amorphous Ta3N5, reaction Ta-N + H2S → Ta-SH + H-N of one molecule with one Ta-N bond, at one 2.09 Å bond picked as typical, with the attacked Ta bonded to 5 N, and the leaving N to 4 Ta at angles of 97°, 99° and 148° to the bond, before the molecule comes
functional: r2SCAN+rVV10
remark: a learned potential made the glass
attacked-Ta Bader charge: 2.53 e
q_Bader(leaving N): -1.60 e